Simulation summary

Fe₂Co (No. 69), (001)-oriented surface, slab thickness = 5.9 Å
functional: r2SCAN
WF: 4.9 eV